DFT results

Compound & System & Method & Remark & Log10 of the uptake rate on oxidised TiN over that on SiO2 (150 °C) & Log10 of the uptake rate on oxidised TiN over that on SiO2 (250 °C) & Log10 of the uptake rate on oxidised TiN over that on SiO2 (350 °C) \\
\hline
TiN(111) with a full O layer on the sites of the next N layer and one third of the O terminated by H, versus amorphous SiO2 (4.1 OH/nm²) & initial uptake of HfCl4 after the inhibitor butylphosphonic acid (100 Pa; a full layer wherever it stays), precursor partial pressure 10 Pa & transition-state theory on r2SCAN+rVV10 (no better than guessing on published processes) & this method missed its lab check on sticking probabilities; first steps on ideal surfaces, not a film's selectivity; one patch of a glass that a learned potential made; the slab has a lower form; this approach missed its lab check on selectivity; uptake on SiO2 may be too high; uptake on oxidised TiN is rough & 0.0 & 0.0 & 0.0 \\